DFT results

Within MACE-MPA-0 (machine-learned potential), Cs$_2$K$_2$Na$_4$TeSe$_3$ in Pm is found to have a bulk modulus of 19 GPa.

Zn$_3$SeTe$_2$ (010) in Cc (film thickness 6.3 Å) was studied in DFT-HSE06, where its calculated smallest direct gap equals 2.566 eV.

Within DFT (LDA), a substitutional lithium impurity at the molybdenum site (LiMo) in TaMoN in P4/nmm (1 in every 8 substituted) is found to have a density of states within about 0.4 eV of the Fermi level of 0.363 states/eV per atom.

Within DFT-HSE06, SnGeSi (010) in Imma (8.4 Å thick hydrogen-passivated film) is found to have a calculated smallest direct gap of 0.798 eV.

Within DFT-PBEsol, VNiGa in P63/mmc is found to have a density of states within about 0.4 eV of the Fermi level of 1.081 states/eV per atom.

Hf$_2$Al in I4/mcm was studied in BLYP (remark: doubtful: it includes the strain energy of another functional's geometry), where its energy of formation equals -0.24 eV/atom.

A neutral vacancy on the oxygen sublattice (VO) (next to 2 O, 1 Ru and 2 W) in RuWO$_5$ in Pmma (28-atom supercell) was studied in DFT-r2SCAN, where its mean outward shift of the defect site's first shell of neighbours equals -0.070 Å and its largest shift of a host atom equals 0.290 Å.

BaIr$_2$Sn$_2$ (100) in I4/mmm (film thickness 8.9 Å) was studied in DFT-PBEsol, where its work function equals 3.76 eV.

Within DFT-PBEsol, ScFe4P2 in P42/mnm is found to have a density of states within about 0.4 eV of the Fermi level of 0.973 states/eV per atom, a spin polarisation near the Fermi level of -6.37 % and a largest spin moment on one atom of 0.659 μB.

Within DFT-PBEsol, VGe$_2$O$_6$ (001) in C2/c (film thickness 10.4 Å) is found to have a work function of 6.92 eV.

Within DFT (LDA), the (110) surface of RuRhAl2 in Fm-3m (4.2 Å film) is found to have a work function of 5.02 eV.

CdHg$_6$SeS$_6$ in Imm2 was studied in r2SCAN-L (remark: doubtful: it includes the strain energy of another functional's geometry), where its energy of formation equals -0.24 eV/atom.

Within DFT (LDA), P substituting for N (next to 3 Hf and 3 Sc) in Sc2HfN3 in P-3m1 (1 in 12) is found to have a density of states within about 0.4 eV of the Fermi level of 0.190 states/eV per atom.

MgNiSi (110) in Pnma (film thickness 10.1 Å) was studied in r2SCAN+rVV10, where its density of states within about 0.2 eV of the Fermi level equals 0.447 states/eV per atom.

Within DFT-HSE06, MoAl$_4$ (001) in I4/m (film thickness 10.5 Å) (remark: doubtful: it includes the strain energy of another functional's geometry) is found to have a surface energy of 1.89 J/m2.

CoNi2Si6 in C2/m was studied in DFT-PBEsol (remark: doubtful: the k-mesh, or the interpolation on it, may be too coarse), where its density of states within about 0.4 eV of the Fermi level equals 0.186 states/eV per atom.